First-principles data

- a free-standing (-111) film of 5 cation layers cut from monoclinic (P21/c) ZrO2, with 6 H2O taken up on each face per 44 Å² cell: r²SCAN on r²SCAN+rVV10 geometries (remark: not checked against measurements) energy relative to the bulk monoclinic (P21/c) phase and free H2O at 0 K -239.3 meV per cation
- two-atom system of uncharged Br and Bi in free space, pair energy minus the sum of the isolated-atom energies, lowest state found: scalar-relativistic r²SCAN (remark: not checked against measurements; lacks spin-orbit coupling, which matters here) interaction energy (1.8 Å apart) 8.057 eV, interaction energy (2 Å apart) 1.494 eV, interaction energy (2.2 Å apart) -1.436 eV, interaction energy (2.4 Å apart) -2.557 eV
- an O vacancy near the interface of amorphous Al2O3 on amorphous In3GaZn2O8, 1.4 Å into the amorphous Al2O3 from interface 2, at a site bonded to 3 Al, Fermi level at the VBM of amorphous In3GaZn2O8, against O2 molecules: HISS (remark: one site in one model; includes a wider rearrangement of the stack; not checked against measurements) formation energy (charge 0) 6.44 eV
- (101) surface of α-cristobalite SiO2 with a single-silanol density of 4.9 nm⁻², C atom (in C9H21HfO3; bonded to 3 H and C; one of 6 alike) of the adsorbed product of the step O-H* + Hf(OiPr)4 → O-Hf(OiPr)3* + iPrOH, surface coverage 0.61 nm⁻²: HSE06 ΔSCF on r²SCAN+rVV10 geometries (remark: its lab check passed, but had no case like this; the product may have lower forms) core-level C 1s binding energy (from the vacuum level of the adsorbate-free surface, calibrated to one measured line) 290.25 eV